Computed values

compound & system & theory & remark & lowest unoccupied energy level of the slab relative to vacuum after the reaction step and removal of any gaseous product [eV] \\
\hline
Si(111):H (1 H per top Si) & etch step (*Si)SiI3 + H2O(g) → *SiH + SiI3(OH)(g) (H2O breaking the last Si-Si back bond), lateral cell size: 1.15 nm² & HSE06-D3(BJ)//r²SCAN+rVV10 & its k-points omit Γ, so the gap may be too wide & -3.42 \\